Computed values

| crystal | space group | functional | formation energy per atom [eV/atom] |
|---|---|---|---|
| intermetallic Ti2Pd3Cu2 | C2/m | r2SCAN | -0.45 |
| manganese iridium germanide Mn4Ir7Ge6 | Im-3m | r2SCAN | -0.36 |
| Tl2MgGeSe4 | I-42m | r2SCAN+rVV10 | -0.70 |
| sodium silver strontium chloride NaAgSr2Cl6 | R3 | r2SCAN+rVV10 | -2.26 |
| C8H12O3 | P-1 | r2SCAN+rVV10 | -0.29 |
| La4AsPS2 | P2/m | r2SCAN+rVV10 | -2.19 |
| ordered Ba0.5Sr0.5Mg2 | F-43m | r2SCAN | -0.10 |
| intermetallic La3MgCu3 | Cmcm | r2SCAN | -0.14 |
| intermetallic YHf3Fe8 | R3m | r2SCAN | -0.16 |
| copper aluminum germanide CuAlGe | F-43m | r2SCAN | -0.07 |
| palladium platinum antimonide Pd2Pt4Sb | P1 | r2SCAN | -0.16 |
| La2Au2Bi | P4/mbm | r2SCAN+rVV10 | -0.95 |
| intermetallic YMn4Ga8 | I4/mmm | r2SCAN | -0.29 |
| potassium americium molybdenum oxide K5AmMo4O16 | P2/m | r2SCAN | -2.38 |
| CeRu2SiC | Cmcm | r2SCAN | -0.64 |
| C19H14N2O4 | P-1 | r2SCAN+rVV10 | -0.18 |